r²SCAN run on Y2Zn2In in P4/mbm, no. 127 finished: mass density = 6.20 g cm⁻³, decomposition energy (negative if stable) = 3 meV per atom, cohesion energy = 3.23 eV atom⁻¹, density of states at the Fermi energy = 0.69 per eV per atom
PBEsol+U+V run on RbLiMnO2 in I-4m2, no. 119, element: Mn finished: mean U_LR = 6.23 eV, mean linear-response V (metal–ligand) = 1.05 eV, d character of the VBM (PBEsol+U+V) = 30 %
r²SCAN run on Hf2Zr3N in P63/mmc finished: magnetization M = 0.00 Bohr magnetons per atom
r²SCAN+rVV10 run on PdTeBr6 in C2/c, no. 15 finished: mass density = 4.72 g cm⁻³, decomposition energy (negative if stable) = 79 meV per atom, cohesion energy = 2.30 eV atom⁻¹
DD-RSH-CAM with spin-orbit coupling run on K2As in R-3m, no. 166 finished: theoretical band gap = 0.76 eV
HSE06 run on AgInF4 in P2_1/c, no. 14 finished: theoretical band gap = 2.66 eV
HSE06 run on CsKSi2 in C2/c finished: theoretical band gap = 1.80 eV
PBE run on potassium orthostannate (K4SnO4) in P-1, no. 2 finished: magnetization M = 0.00 Bohr magnetons per atom
r²SCAN run on NpVB4 in Cmmm, no. 65, spin-unpolarized finished: mass density = 9.46 g cm⁻³, cohesion energy = 6.14 eV atom⁻¹, density of states at the Fermi energy = 1.324 per eV per atom
r²SCAN+rVV10 run on AcZnGe in P-6m2 finished: largest atomic magnetic moment = 0.10 μ_B, net magnetization = 0.03 T, absolute value of the spin polarization at E_F = 8 %
r²SCAN+U run on Mg3V2O5 in P2, no. 3 finished: mass density = 4.40 g cm⁻³
r²SCAN run on Li2SrCaBi2 in P-3m1 finished: formation energy from the elements = -0.97 eV atom⁻¹
PBE run on RbGaSiO4 in P6_3, no. 173 finished: average volume per atom = 16.1 Å³/atom
r²SCAN run on MnCo in Pm-3m, no. 221 finished: largest atomic magnetic moment = 3.02 μ_B, absolute value of the spin polarization at E_F = 85 %
r²SCAN run on Li6Pb2O5 in C2/m, no. 12 finished: average volume per atom = 12.6 Å³/atom
r²SCAN run on cesium metaphosphate (CsPO3) in C222_1, no. 20 finished: average volume per atom = 19.3 Å³/atom
PBE run on SrNiSn3 in I4mm, no. 107 finished: mass density = 6.61 g cm⁻³, decomposition energy (negative if stable) = -25 meV per atom, cohesion energy = 3.61 eV atom⁻¹, density of states at the Fermi energy = 0.39 per eV per atom
r²SCAN run on BaPoO3 in R-3c, no. 167 finished: formation energy from the elements = -1.95 eV atom⁻¹
r²SCAN+rVV10 run on AgH4BO4 in C2, no. 5 finished: formation energy from the elements = -1.28 eV atom⁻¹
RPBE against the same mixture run on radium azide (Ra(N3)2) in C2/c, no. 15, compare: mixture finished: RPBE energy relative to the mixture of competing phases = 95 meV per atom
r²SCAN+U run on Na2CuFeO4 in P2_1/m, no. 11 finished: average volume per atom = 10.3 Å³/atom
r²SCAN+U run on Pb6Mn6O19 in R-3m, no. 166 finished: formation energy from the elements = -1.56 eV atom⁻¹
PBE run on TbCoBeSi in Cmcm, no. 63 finished: formation energy from the elements = -0.52 eV atom⁻¹
r²SCAN+rVV10 with independent particles and HSE06's gap, where absorption reaches 1 per μm run on RbAg2VS4 in Ama2, gap: HSE06, wavelength: 589, thickness: 500 (remark: by direct transitions alone, 0.21 eV above the indirect gap) finished: absorption onset (α = 1 μm⁻¹) = 2.11 eV